Computed values

Q: What does PBEsol on rescaled r2SCAN geometries give for a free-standing 0.84 nm thick (10-10) film of MoP (P-6m2) (6 atomic layers, unlike faces with the top one P-terminated, with 9.7 N atoms/nm² adsorbed in an ordered layer on the top face)?
A: The density of states at the Fermi energy per conductor atom is 0.384 states/(eV atom).

Q: What does harmonic transition-state theory on RPBE//rev-vdW-DF2 give for the reaction Mo(N(CH3)2)4* → Mo(N(CH3)2)3* + N(CH3)2* on Mo(110) precovered with 24.0 B per nm² (A = 1.75 nm²) (remark: the saddle has no imaginary mode on a rigid slab; the surface itself rearranges; the search may have missed a lower arrangement of the layer; may be too fast, as any rise to the separated fragments isn't counted)?
A: The log10 k_f(200 °C) in s⁻¹ is 13.0, the log10 k_f(300 °C) in s⁻¹ is 13.1, the log10 k_f(400 °C) in s⁻¹ is 13.1 and the log10 of the fraction of gas-phase collisions with the surface that lead to reaction at 300 °C is -5.0.

Task: estimate the r2SCAN-D4//PBE0-D3(BJ) result for the gas-phase reaction PH2(iBu) → PH + isobutane (remark: not checked against measurements; the program warned about an electronic state; the products need a change of spin).
Answer: enthalpy of activation at 298 K (one step) 251.1 kJ mol⁻¹

Q: What does ωB97M-V/SMD//B3LYP-D4 give for the breaking of the Si-O bond in a cluster model of SiO2, Si(OSiH3)2F-OSiH3, on reaction with HF2⁻ in the aqueous phase (with 3 extra explicit water molecules and 1 M etchant, via an associative route) (remark: this method missed its lab check; the change with temperature is unreliable; B3LYP-D4 and ωB97M-V disagree, so the saddle may be misplaced)?
A: The activation free energy at 80 °C (largest rise from the reactants or any earlier minimum) is 56.4 kJ mol⁻¹ and the log10 of the Eyring rate constant per bond (s⁻¹) at 80 °C and 1 M etchant is 4.5.

Q: What does r2SCAN-D4/SMD//B3LYP-D4 give for the rupture of the Si–N linkage upon H2PO4⁻ attack on Si(OH)3–N(SiH3)2 (a molecular model of silicon nitride) in aqueous media (with 3 extra explicit water molecules and 1 M etchant, via an associative route) (remark: this method missed its lab check; the change with temperature is unreliable; ωB97M-V's Si-N barriers are far below those from measured etch rates)?
A: The log10 of the Eyring rate constant per bond (s⁻¹) at 80 °C and 1 M etchant is 2.7 and the log10 of the Eyring rate constant per bond (s⁻¹) at 160 °C and 1 M etchant is 2.6.

Q: What does scalar-relativistic CCSD(T) give for a neutral Cu atom interacting with a neutral Sr atom in vacuum (lowest electronic state found, relative to the separated-atom limit) (remark: not checked against measurements)?
A: The potential energy of interaction with the atoms 2 Å apart is 1.103 eV, the potential energy of interaction with the atoms 2.2 Å apart is -0.145 eV and the potential energy of interaction with the atoms 2.4 Å apart is -0.811 eV.

Q: What does r2SCAN+rVV10 give for a gain peak (mostly the wag of NH2 bonded to Mo and Si) in the infrared difference spectrum (after less before, reacting groups only, field normal to the surface, 20 cm-1 line width) of the step Mo(CO)6 → Mo(CO)5* + CO on (0001) surface of β-Si3N4 bearing 6.0 NH2 and 6.0 NH per square nanometer (simulation cell of 1.5 nm²) (remark: such values missed their lab check in r2SCAN+rVV10; the product may have lower forms)?
A: The harmonic normal-mode frequency is 1004 cm-1.

Q: What does rev-vdW-DF2//r2SCAN+rVV10 give for the reaction [C2H3O2]* + MoO2Cl2 → Cl* + [C2H3O2]MoO2Cl* at a full inhibitor layer of acetic acid (bound by AcOH → C2H3O2* + ½ H2; 5.6 per nm²) on TiN(100) (clean surface) (supercell area of 1.78 nm²) (remark: not checked against measurements; from a constrained structure, not a true saddle; the adsorbed precursor is ionized, so this holds only at about one per cell)?
A: The activation energy from the adsorbed state is 1.16 eV.